DFT results

[DFT (r2SCAN)] La3Al2 (P4/mbm), Ga substituting for Al, 25% Ga: lattice constant a = 8.100 Å, lattice constant c = 4.740 Å, change in volume per atom = -1.418 %